Calculated properties

| Formula | Case | Functional | Remark | Result |
|---|---|---|---|---|
| dissociation of HCN* into CH* and N* on the Si-terminated (112) surface of tetragonal MoSi2 precovered with 16.9 Si/nm² | slab cell with a surface area of 1.24 nm² | optB88-vdW//rev-vdW-DF2 | the same calculation in rev-vdW-DF2 missed its lab check on clean surfaces' barriers; the layer has a lower arrangement that the search missed; the barrier may be too high, as the path starts above the reactants' lowest state; the surface itself rearranges; counts from the reactant's rearranged layer; the top may be too high, as its layer is in a higher form than the reactant's | energy of the transition state relative to the gas-phase reactant -0.70 eV; energy of the transition state less that on the clean surface, both relative to the gas -0.12 eV |
| SiHCl3_ads → SiHCl2_ads + Cl_ads on silicon-terminated TiSi2(111) with the C54 structure | - | optB88-vdW//rev-vdW-DF2 | the same calculation in rev-vdW-DF2 missed its lab check; a lower path, on which other bonds change too, may exist | energy of the transition state relative to the gas-phase reactant 0.23 eV |
| dissociation of adsorbed N2H4 into 2 adsorbed NH2 on Rh(111) at a Cl precoverage of 4.0 nm⁻² | slab cell with a surface area of 1.01 nm² | RPBE//rev-vdW-DF2 | any barrier to entering the layer is left out | energy of the transition state relative to the gas-phase reactant -0.11 eV |
| the reaction cyclo[C(CH2CH3)CH2CH2CH2CH2CH]* → cyclo[C(CH2CH3)CH2CH2CH2CHCH]* + H* on Mo(110) | - | RPBE//rev-vdW-DF2 | - | energy of the transition state relative to the gas-phase reactant 0.52 eV |
| surface reaction N2H4(ads) → NH2NH(ads) + H(ads) on Ru(0001) precovered with 1.3 ethylcyclopentadienyl groups per nm² | slab cell with a surface area of 1.59 nm² | RPBE//rev-vdW-DF2 | any barrier to entering the layer is left out | energy of the transition state relative to the gas-phase reactant 0.55 eV |
| BH2N(C(CH3)(NCH3))(CH3)* → Me-amd* + BH2* on the Ir(111) surface | Me-amd: N,N'-dimethylacetamidinate | optB88-vdW//rev-vdW-DF2 | the same calculation in rev-vdW-DF2 missed its lab check; only an estimate, as no saddle converged; further bonds break past the saddle | energy of the transition state relative to the gas-phase reactant -1.99 eV |
| SiI2* → SiI* + I* on Ni/Si-terminated NiSi(111) | - | optB88-vdW//rev-vdW-DF2 | the same calculation in rev-vdW-DF2 missed its lab check; the saddle has no imaginary mode on a rigid slab; the surface itself rearranges; the barrier may be too low, as DFT didn't follow the whole path | energy of the transition state relative to the gas-phase reactant -2.62 eV |
| reaction Cu(acac)2* → Cu(acac)* + acac* on Al-terminated θ-CuAl2(001) precovered with 3.8 CH3 per nm² | 1.83 nm² cell, acac: acetylacetonate | rev-vdW-DF2 | this method missed its lab check on clean surfaces' barriers; the barrier may be far too high, as the path may not begin at the reactant's lowest pose; the surface itself rearranges; the layer rearranges into a higher form than its reference, and a lower one may exist; the search may have missed a lower arrangement of the layer; an earlier saddle may be higher | energy of the transition state relative to the gas-phase reactant -4.00 eV |